First-principles data

At the r2SCAN level, the (100) surface of La2Ru2Al [Immm] shows an E_vac − EF of 2.29 eV. According to r2SCAN, Nd2NiRhC4 [Pmm2] has an E_form of -0.39 eV/atom. According to VASP (PBE), dilute Al in Cu (600 °C, −0.9 GPa) (remark: positive pressure is hydrostatic tension) has a barrier for the solute jump into a neighboring vacancy of 0.588 eV, a solute relaxation volume of 3.19 Å^3, an activation energy for solute diffusion of 1.91 eV and a log10 of the solute diffusion coefficient in cm²/s of -12.77. According to rev-vdW-DF2, PbAc2I2 [P-3m1] has an E_form of -1.13 eV/atom. At the DFT code (PBEsol) level, MoS2: monolayer MoS2 with 1 H added and 3 Mo removed, structure 44021b shows a total energy change from the initial state of -2.87 eV. According to r2SCAN, against HSE06's band edges, the H_i defect in K3Br2Cl [I4/mmm] has a Hi donor level below the CBM of 2.24 eV, an energy of the defect's acceptor level (E_VBM = 0) of 3.72 eV and a deepest defect transition level, from the nearer of the VBM and CBM of 2.24 eV. According to r2SCAN, o'-P2O5 has a calculated lowest direct bandgap of 6.15 eV. According to PBE, BaY3In4 [P4/mmm] has a volumetric mass density of 6.11 g cm⁻³, a cohesive energy of 3.44 eV/atom and a density of states at the Fermi level of 0.65 per eV per atom. According to r2SCAN+rVV10, ZnSO4 [Pnma] has a calculated Eg of 4.87 eV. At the r2SCAN level, the BaPtHg (100) surface [P4/nmm] shows an E_vac − EF of 3.28 eV. At the G0W0 from r2SCAN level, NaLiMoO4 [P4122] shows a calculated difference between the direct and fundamental G0W0 band gaps without excitonic effects of 0.00 eV. At the VASP (PBEsol) level, niobium-doped WSe2 containing 40 mol% WS2, with a dopant concentration of 10^19.5 cm⁻³, grown at 700 °C and anion share 0.8 (remark: an upper limit) shows a log10 of the compensating charge density in e/cm³ of 12.